With harmonic transition-state theory on rev-vdW-DF2, we obtain for the reaction Ti(CH3)2Cp2* → Ti(cyclo[CCHCHCHCH])(CH3)2(Cp)* + H* on Al-terminated Al3Ti(110) precovered with 2.7 CH3CH(CH2)CH3 per nm² (A = 1.87 nm²) (remark: this method missed its lab check on clean surfaces' barriers; the program warned about an electronic state; an adsorbed state may be short-lived; it may split as it lands; the barrier may be too high, as the path starts above the reactants' lowest state; may be too fast, as any rise to the separated fragments isn't counted) a log10(kf/s⁻¹) at 200 °C of -4.3, a log10(kf/s⁻¹) at 300 °C of -1.4 and a log10(kf/s⁻¹) at 400 °C of 0.6.
With harmonic transition-state theory on r2SCAN+rVV10//rev-vdW-DF2, we obtain for Mo(HF)NF_ads → MoNF_ads + HF_ads on Mo2N(001) (β phase, Mo/N surface termination) (remark: the same calculation in rev-vdW-DF2 missed its lab check on barriers; no saddle, as the path falls straight to the products) a log10(kf/s⁻¹) at 200 °C of 11.2, a log10(kf/s⁻¹) at 300 °C of 11.5 and a log10(kf/s⁻¹) at 400 °C of 11.7.
Calculations on splitting of chemisorbed CH2CHCH into adsorbed CHCHCH and a hydrogen adatom on Si-terminated WSi2(112) with the tetragonal structure with harmonic transition-state theory on optB88-vdW//rev-vdW-DF2 (remark: the same calculation in rev-vdW-DF2 missed its lab check on barriers) yield a log10(kf/s⁻¹) at 200 °C of -0.9, a log10(kf/s⁻¹) at 300 °C of 1.6, a log10(kf/s⁻¹) at 400 °C of 3.3 and a common logarithm of the rate constant of the back reaction in s⁻¹ per site, at 300 °C and unit coverages of 1.4.
With harmonic transition-state theory on RPBE//rev-vdW-DF2, we obtain for the reaction MoO(OH)Br2* → MoO2Br2* + H* on Si-terminated Mo3Si(110) a log10(kf/s⁻¹) at 200 °C of 0.6, a log10(kf/s⁻¹) at 300 °C of 2.8, a log10(kf/s⁻¹) at 400 °C of 4.4 and a common logarithm of the rate constant of the back reaction in s⁻¹ per site, at 300 °C and unit coverages of 3.6.
Calculations on the dissociation of SiClN(C(CH3)(NCH(CH3)2))(CH(CH3)2)* into SiN(C(CH3)(NCH(CH3)2))(CH(CH3)2)* and Cl* on the Si-terminated NiSi2(111) surface with harmonic transition-state theory on optB88-vdW//rev-vdW-DF2 (remark: the same calculation in rev-vdW-DF2 missed its lab check on barriers) yield a log10(kf/s⁻¹) at 200 °C of 6.5, a log10(kf/s⁻¹) at 300 °C of 7.7, a log10(kf/s⁻¹) at 400 °C of 8.4 and a common logarithm of the rate constant of the back reaction in s⁻¹ per site, at 300 °C and unit coverages of 5.8.
Calculations on the reaction CH3NH* → CH2NH* + H* on Mo(110) with harmonic transition-state theory on RPBE//rev-vdW-DF2 yield a log10(kf/s⁻¹) at 200 °C of 6.2, a log10(kf/s⁻¹) at 300 °C of 7.4, a log10(kf/s⁻¹) at 400 °C of 8.2 and a common logarithm of the rate constant of the back reaction in s⁻¹ per site, at 300 °C and unit coverages of 3.3.
Calculations on the reaction Ni(Me-amd)* + O* → Ni* + CH3NC(CH3)(O)NCH3* on Ni(111) (Me-amd: N,N'-dimethylacetamidinate) with harmonic transition-state theory on RPBE//rev-vdW-DF2 yield a 200 °C forward rate constant per site at unit coverages, log10(k/s⁻¹) of -11.6, a 300 °C forward rate constant per site at unit coverages, log10(k/s⁻¹) of -7.4, a 400 °C forward rate constant per site at unit coverages, log10(k/s⁻¹) of -4.4 and a common logarithm of the rate constant of the back reaction in s⁻¹ per site, at 300 °C and unit coverages of 7.6.
Calculations on the conversion of adsorbed Ti(NH)F2 and adsorbed hydrogen into adsorbed Ti(NH)F and adsorbed HF on N/Ti-terminated TiN(100) with harmonic transition-state theory on r2SCAN+rVV10//rev-vdW-DF2 (remark: the same calculation in rev-vdW-DF2 missed its lab check on barriers; freeing the products takes more than this barrier; a reactant or product has no intact minimum) yield a 200 °C forward rate constant per site at unit coverages, log10(k/s⁻¹) of -9.4, a 300 °C forward rate constant per site at unit coverages, log10(k/s⁻¹) of -5.5 and a 400 °C forward rate constant per site at unit coverages, log10(k/s⁻¹) of -2.8.
Calculations on the dissociation of adsorbed Al(C2H5)F into adsorbed Al(C2H5) and F on the Al/Co-terminated CoAl(110) surface with harmonic transition-state theory on RPBE//rev-vdW-DF2 yield a log10(kf/s⁻¹) at 200 °C of 6.7, a log10(kf/s⁻¹) at 300 °C of 7.8, a log10(kf/s⁻¹) at 400 °C of 8.5 and a common logarithm of the rate constant of the back reaction in s⁻¹ per site, at 300 °C and unit coverages of 12.2.
With harmonic transition-state theory on RPBE//rev-vdW-DF2, we obtain for *CH3F → *CH3 + *F over Ir(111) (remark: only an estimate, as no saddle converged; the reactant is unbound in this method, so this means little) a log10(kf/s⁻¹) at 200 °C of -1.5, a log10(kf/s⁻¹) at 300 °C of 0.8 and a log10(kf/s⁻¹) at 400 °C of 2.3.
Calculations on the scission of surface-bound PtCl into adsorbed Pt and Cl on the Si-terminated (011) plane of PtSi (Miller indices referred to axes with b < a < c) with harmonic transition-state theory on rev-vdW-DF2 (remark: this method missed its lab check on barriers; an earlier saddle may be higher) yield a log10(kf/s⁻¹) at 200 °C of 7.6, a log10(kf/s⁻¹) at 300 °C of 8.4, a log10(kf/s⁻¹) at 400 °C of 8.9 and a common logarithm of the rate constant of the back reaction in s⁻¹ per site, at 300 °C and unit coverages of 5.8.
Calculations on splitting of chemisorbed SiF3I into adsorbed SiF2I and a fluorine adatom on Si-terminated CoSi2(111) with harmonic transition-state theory on r2SCAN+rVV10//rev-vdW-DF2 (remark: the same calculation in rev-vdW-DF2 missed its lab check on barriers; a lower path, on which other bonds change too, may exist) yield a log10(kf/s⁻¹) at 200 °C of 0.7, a log10(kf/s⁻¹) at 300 °C of 2.7, a log10(kf/s⁻¹) at 400 °C of 4.1, a common logarithm of the rate constant of the back reaction in s⁻¹ per site, at 300 °C and unit coverages of -2.9 and a log10 of the reactive uptake coefficient per gas-surface collision at T = 300 °C of -10.7.
Calculations on the reaction Rh(C2H5)F2* → RhF2* + C2H5* on Al/Rh-terminated RhAl(110) with harmonic transition-state theory on r2SCAN+rVV10//rev-vdW-DF2 (remark: the same calculation in rev-vdW-DF2 missed its lab check on barriers) yield a log10(kf/s⁻¹) at 200 °C of 0.9, a log10(kf/s⁻¹) at 300 °C of 2.9, a log10(kf/s⁻¹) at 400 °C of 4.3 and a common logarithm of the rate constant of the back reaction in s⁻¹ per site, at 300 °C and unit coverages of 7.7.
Calculations on the reaction Ru(cyclo[CH2CHCHCHCHCH])(cymene)* → Ru(cymene)* + cyclo[CH2CHCHCHCHCH]* on Ru(10-11) (cymene: p-cymene) with harmonic transition-state theory on optB88-vdW//rev-vdW-DF2 (remark: the same calculation in rev-vdW-DF2 missed its lab check on barriers; the barrier may be too low, as DFT didn't follow the whole path; the barrier may be far too high, as the path may not begin at the reactant's lowest pose) yield a log10(kf/s⁻¹) at 200 °C of 4.9, a log10(kf/s⁻¹) at 300 °C of 6.4, a log10(kf/s⁻¹) at 400 °C of 7.5 and a common logarithm of the rate constant of the back reaction in s⁻¹ per site, at 300 °C and unit coverages of -0.3.
With harmonic transition-state theory on RPBE//rev-vdW-DF2, we obtain for the reaction SiClF2* → SiClF* + F* on Si-terminated Mo5Si3(110) a log10(kf/s⁻¹) at 200 °C of 7.8, a log10(kf/s⁻¹) at 300 °C of 8.7, a log10(kf/s⁻¹) at 400 °C of 9.3 and a common logarithm of the rate constant of the back reaction in s⁻¹ per site, at 300 °C and unit coverages of 8.0.
With harmonic transition-state theory on optB88-vdW//rev-vdW-DF2, we obtain for the reaction Al(acac)(CH3)* → Al(CH3)* + acac* on Co(0001) (acac: acetylacetonate) (remark: the same calculation in rev-vdW-DF2 missed its lab check on barriers) a log10(kf/s⁻¹) at 200 °C of 2.4, a log10(kf/s⁻¹) at 300 °C of 4.3, a log10(kf/s⁻¹) at 400 °C of 5.7 and a common logarithm of the rate constant of the back reaction in s⁻¹ per site, at 300 °C and unit coverages of 11.0.
With harmonic transition-state theory on r2SCAN+rVV10//rev-vdW-DF2, we obtain for the reaction Ir(Me-amd)(CO)2* → Ir(CO)2* + Me-amd* on Si-terminated IrSi(011) (axes b < a < c) (Me-amd: N,N'-dimethylacetamidinate) (remark: the same calculation in rev-vdW-DF2 missed its lab check on barriers) a log10(kf/s⁻¹) at 200 °C of 10.0, a log10(kf/s⁻¹) at 300 °C of 10.5, a log10(kf/s⁻¹) at 400 °C of 10.8, a common logarithm of the rate constant of the back reaction in s⁻¹ per site, at 300 °C and unit coverages of 1.0 and a log10 of the reactive uptake coefficient per gas-surface collision at T = 300 °C of 0.0.
With harmonic transition-state theory on optB88-vdW//rev-vdW-DF2, we obtain for the reaction Rh(cod)(Cp)* → Rh(cyclo[CH2CH2CHCHCH2CHCHCH])(Cp)* + H* on Rh(111) precovered with 1.3 (Cp) per nm² (1.57 nm² cell, cod: 1,5-cyclooctadiene) (remark: the same calculation in rev-vdW-DF2 missed its lab check on clean surfaces' barriers; may be too fast, as any rise to the separated fragments isn't counted) a log10(kf/s⁻¹) at 200 °C of 7.7, a log10(kf/s⁻¹) at 300 °C of 8.7 and a log10(kf/s⁻¹) at 400 °C of 9.4.
With harmonic transition-state theory on r2SCAN+rVV10//rev-vdW-DF2, we obtain for the reaction step from WOCl4* and BH2* to WOCl3* and BH2Cl* on the W(110) facet (remark: the same calculation in rev-vdW-DF2 missed its lab check on barriers; only an estimate, as no saddle converged; further bonds break past the saddle) a 200 °C forward rate constant per site at unit coverages, log10(k/s⁻¹) of 6.2, a 300 °C forward rate constant per site at unit coverages, log10(k/s⁻¹) of 7.3, a 400 °C forward rate constant per site at unit coverages, log10(k/s⁻¹) of 8.1 and a common logarithm of the rate constant of the back reaction in s⁻¹ per site, at 300 °C and unit coverages of 5.7.
With harmonic transition-state theory on rev-vdW-DF2, we obtain for HI* → H* + I* on Si-terminated TaSi2(10-12) (remark: this method missed its lab check on barriers) a log10(kf/s⁻¹) at 200 °C of 11.8, a log10(kf/s⁻¹) at 300 °C of 11.9, a log10(kf/s⁻¹) at 400 °C of 11.9 and a log10 of the reactive uptake coefficient per gas-surface collision at T = 300 °C of -0.3.
With harmonic transition-state theory on RPBE//rev-vdW-DF2, we obtain for the reaction CH3CHCH* → CH3CCH* + H* on Ni-terminated δ-Ni2Si(100) (axes b < a < c) a log10(kf/s⁻¹) at 200 °C of 1.6, a log10(kf/s⁻¹) at 300 °C of 3.6, a log10(kf/s⁻¹) at 400 °C of 5.0 and a common logarithm of the rate constant of the back reaction in s⁻¹ per site, at 300 °C and unit coverages of 7.0.
With harmonic transition-state theory on RPBE//rev-vdW-DF2, we obtain for the reaction COH* → CO* + H* on Si-terminated C54-TiSi2(111) a log10(kf/s⁻¹) at 200 °C of 6.6, a log10(kf/s⁻¹) at 300 °C of 7.6, a log10(kf/s⁻¹) at 400 °C of 8.4 and a common logarithm of the rate constant of the back reaction in s⁻¹ per site, at 300 °C and unit coverages of -4.3.
Calculations on the reaction SiHCH2CHCH2* → CH2CHCH2* + SiH* on Si-terminated MnP-type RhSi(011) (axes b < a < c) with harmonic transition-state theory on rev-vdW-DF2 (remark: this method missed its lab check on barriers) yield a log10(kf/s⁻¹) at 200 °C of 9.4, a log10(kf/s⁻¹) at 300 °C of 10.3, a log10(kf/s⁻¹) at 400 °C of 10.9 and a common logarithm of the rate constant of the back reaction in s⁻¹ per site, at 300 °C and unit coverages of 11.5.
Calculations on the reaction O2* → 2 O* on Ru/Si-terminated CsCl-type RuSi(110) with harmonic transition-state theory on optB88-vdW//rev-vdW-DF2 (remark: the same calculation in rev-vdW-DF2 missed its lab check on barriers; it probably has a faster way to split; no saddle was found on the path) yield a log10(kf/s⁻¹) at 200 °C of 13.0, a log10(kf/s⁻¹) at 300 °C of 13.1, a log10(kf/s⁻¹) at 400 °C of 13.1, a common logarithm of the rate constant of the back reaction in s⁻¹ per site, at 300 °C and unit coverages of -19.3 and a log10 of the reactive uptake coefficient per gas-surface collision at T = 300 °C of 0.0.